Calculated properties

[r2SCAN molecular dynamics] clean MgO(100) surface, one impact of a neutral 25 eV Ar atom, perpendicular impact aimed 0.62 Å off a top O and 1.48 Å off a top Mg, slab held at 0 K, depths counted downward from the highest host atom, negative above it (remark: the total energy wasn't well conserved; one trajectory, not a mean): ΔE_pot(t = 1.2 fs) = -0.03 eV, ΔE_pot(t = 7.1 fs) = -0.01 eV, ΔE_pot(t = 13 fs) = 0.40 eV, ΔE_pot(t = 19.1 fs) = 3.14 eV, ΔE_pot(t = 26.1 fs) = 9.47 eV, ΔE_pot(t = 42.1 fs) = 14.80 eV
[LAK on r2SCAN geometries] amorphous In-Ga-O with In:Ga = 1:5, O atom (neighbours Ga at 1.87 Å (which has 4 O), Ga at 1.97 Å (4 O), In at 2.27 Å (5 O), In at 2.47 Å (6 O); 1.48 Å from the defect) at an O vacancy (charge +2; the missing O was bonded to 3 Ga; nearest metals Ga at 1.6 Å, Ga at 2.0 Å, Ga at 2.1 Å, In at 2.9 Å and Ga at 3.6 Å) (remark: such values missed their lab check; a learned potential made the glass): ¹⁷O QCC (C_Q) = 4.62 MHz, asymmetry parameter of the nuclear quadrupole interaction = 0.62